First-principles data

With rev-vdW-DF2, we obtain for Hf₂Pt₄Se₈TeS₃ (P1) (remark: doubtful: the cell and its end members may not have kept one structure) an alloy formation enthalpy from the Cm parent compounds HfPt₂Se₄Te₂ and HfPt₂Se₄S₂ of 33.50 meV/atom.